Calculations on a Ge atom (bonded to 2 Si at 2.40 Å and 1 Ge at 2.58 Å; 2.1 Å from the defect's centre; 2.1 Å into the Si0.5Ge0.5 from the interface) at a Ge vacancy (charge 0; 0.7 Å into the Si0.5Ge0.5 from the interface) in a stack of coherent epitaxial Si0.5Ge0.5 film on Si(001) with PBEsol ΔSCF on HSE06 geometries (remark: atoms' shifts narrowly missed their lab check; one small model of the interface; includes a wider rearrangement of the stack; atoms move off their sites) yield a Ge 2p core-level shift relative to the mean binding energy inside defect-free Si0.5Ge0.5 of -0.19 eV, an initial-state contribution to the Ge 2p core-level shift relative to the mean line position inside defect-free Si0.5Ge0.5 of 0.07 eV and a final-state contribution to the Ge 2p binding-energy shift relative to the mean line inside defect-free Si0.5Ge0.5 of -0.26 eV.